| Formula | Space group | System | Functional | Result |
|---|---|---|---|---|
| rhombohedral CdInAsS | No. 160 | - | hybrid DFT (HSE06) | lowest ω_opt(Γ) (< 0 if imaginary) 45.36 1/cm |
| tetragonal NaBSiS₄ | No. 82 | - | DFT (PBEsol) | lowest ω_opt(Γ) (< 0 if imaginary) 96.17 1/cm; mean high-frequency relative permittivity 5.102; directionally averaged long-wavelength refractive index 2.259; signed birefringence (nε − nω) -0.024 |
| orthorhombic MoNi₃ | No. 47 | - | DFT (r2SCAN) | lowest ω_opt(Γ) (< 0 if imaginary) 111.8 1/cm |
| rhombohedral Li₄AuBr₅ | No. 160 | - | DFT (r2SCAN) | lowest ω_opt(Γ) (< 0 if imaginary) -34.19 1/cm; mean high-frequency relative permittivity 3.168; directionally averaged long-wavelength refractive index 1.780 |
| tetragonal SrTiN₂ | No. 129 | - | DFT (PBEsol) | lowest ω_opt(Γ) (< 0 if imaginary) 112.0 1/cm; mean κ_lat (T = 300 K) 9.941 W/m-K; basal-plane (⊥ c) lattice thermal conductivity at T = 300 K 10.37 W/m-K; c-axis lattice thermal conductivity at 300 K 9.076 W/m-K; lattice thermal conductivity (κxx + κyy + κzz)/3 at 300 K with one isotope per element 10.01 W/m-K |
| trigonal SnPbGe₂Te₆ | No. 149 | +1% biaxial (0001) strain at constant perpendicular cell length | DFT (LDA) | lowest ω_opt(Γ) (< 0 if imaginary) 13.16 1/cm |
| Mg6SeS5 | P-62m | - | DFT (PBEsol) | lowest ω_opt(Γ) (< 0 if imaginary) 133.4 1/cm; mean high-frequency relative permittivity 5.755; directionally averaged long-wavelength refractive index 2.399; signed birefringence (nε − nω) 0.007 |
| cubic TiAg₂Al | No. 225 | - | DFT (PBEsol) | lowest ω_opt(Γ) (< 0 if imaginary) 114.0 1/cm |